{"formula": "ZrMnGe", "sg": "P-62m", "xc": "r2SCAN", "net spin moment [μB per atom]": 1.0}
{"formula": "orthorhombic LaPdGe₂", "sg": "Cmcm", "xc": "r2SCAN", "net spin moment [μB per atom]": 0.0}
{"formula": "tetragonal Hf₂WTe₂", "sg": "I4/mmm", "xc": "r2SCAN+rVV10", "net spin moment [μB per atom]": 0.0}
{"formula": "monoclinic Ba₃Th₃Ni₂Zn₄Si₆", "sg": "C2/m", "xc": "r2SCAN", "net spin moment [μB per atom]": 0.0}
{"formula": "monoclinic Cs₂TeBrClF₄", "sg": "P2₁/c", "xc": "r2SCAN", "net spin moment [μB per atom]": 0.0}
{"formula": "monoclinic RbAgZrSeS₂", "sg": "P2₁/m", "xc": "r2SCAN", "net spin moment [μB per atom]": 0.0}
{"formula": "Li7Ag32InF40", "sg": "P-4", "xc": "r2SCAN", "net spin moment [μB per atom]": 0.0}
{"formula": "tetragonal GaZr₄Sn₃Te₂S₂", "sg": "P4̄2m", "xc": "r2SCAN", "net spin moment [μB per atom]": 0.0}